| formula | space group | system | method | electron affinity [eV] |
|---|---|---|---|---|
| rocksalt NSc | - | (210)-oriented surface, NSc-terminated, with NSc beneath, from the bulk band edges | r2SCAN | 3.34 |
| GaNb2Rh2Sb | I-42d | (110)-oriented surface, GaNb2Rh2Sb-terminated, with GaNb2Rh2Sb beneath, from the bulk band edges | r2SCAN | 3.89 |
| spinel Fe2MgO4 | - | (310)-oriented surface, terminated by half a plane of FeO2, with O beneath, from the bulk band edges | r²SCAN+U | 4.27 |
| hexagonal elpasolite CrCs2F6Na | - | (11-20)-oriented surface, terminated by 2 F, with Cs2NaCrF2 beneath, from the bulk band edges | HSE06 | 1.71 |
| Ba2C6MgN6O6 | R-3 | (0001)-oriented surface, Ba-terminated, with C3O3N3 beneath, from the bulk band edges | r2SCAN | 0.74 |
| CsN3O4 | Pca21 | (110)-oriented surface, NO-terminated, with O, half a plane of N4O2 and Cs beneath, from the bulk band edges | r2SCAN | 4.13 |
| Sr5Sn2P6 | Pbam | (110) surface, ending in Sr over P, Sr and SnP2, from the bulk band edges | r²SCAN+rVV10 | 1.58 |
| Fe3O3Se2Sr2 | Pbam | (110)-oriented surface, SrSe-terminated, with O beneath, from the bulk band edges | r2SCAN | 2.12 |
| GeNa3Te3 | P21/c | (010)-oriented surface, Na-terminated, with Te and Na beneath, from the bulk band edges | HSE06 | 2.69 |
| Ba3TeS2 | P-3m1 | (10-12) surface, ending in Ba3TeS2 over Ba3TeS2, from the bulk band edges | r²SCAN+rVV10 | 2.37 |
| C9H7BrCuN3O2 | P-1 | (111)-oriented surface, CNH2Br-terminated, with CuC4N2H beneath, from the bulk band edges | HSE06 | 3.12 |
| Cu2MgSiTe4 | I-42m | (110)-oriented surface, terminated by half a plane of Cu, with Te beneath, from the bulk band edges | HSE06 | 4.10 |
| CaCrCuS3 | P21/m | (100)-oriented surface, Cu-terminated, with S beneath, from the bulk band edges | HSE06 | 3.93 |
| F5FeMn | C2/c | (10-2)-oriented surface, F-terminated, with MnFeF3 beneath, from the bulk band edges | r²SCAN+U | 4.76 |
| ordered Mg0.5Cd0.5Te | Pmn21 | (010)-oriented surface, CdTe-terminated, with CdTe beneath, from the bulk band edges | r²SCAN+rVV10 | 3.76 |
| half-Heusler HfRhSb | F-43m | (111)-oriented surface, Sb-terminated, with Rh beneath, from the bulk band edges | r2SCAN | 3.66 |
| filled skutterudite P12Ru4Th | - | (211)-oriented surface, terminated by Ru (out of ThRu2), with P beneath, from the bulk band edges | HSE06 | 3.71 |
| BaN6 | P21/m | (011)-oriented surface, terminated by 4 N, with N beneath, from the bulk band edges | HSE06 | 1.74 |
| CaIn2O4 | Fd-3m | (311) surface, ending in half a plane of In over 3 O, from the bulk band edges | HSE06 | 2.88 |
| half-Heusler NiSbSc | - | (100)-oriented surface, Ni-terminated, with ScSb beneath, from the bulk band edges | r2SCAN | 3.40 |
| Cd2MgTe3 | Cc | (33-1)-oriented surface, Cd2MgTe3-terminated, with Cd2MgTe3 beneath, from the bulk band edges | HSE06 | 3.83 |
| Ag2InGaTe2Se2 | C2 | (11-1) surface, ending in Te over In, from the bulk band edges | HSE06 | 4.55 |
| Cd3O2S | Cc | (010)-oriented surface, CdO-terminated, with S beneath, from the bulk band edges | r2SCAN | 5.75 |
| Ca4SSb2 | I-42d | (001)-oriented surface, terminated by half a plane of S, with 2 Ca beneath, from the bulk band edges | HSE06 | 2.04 |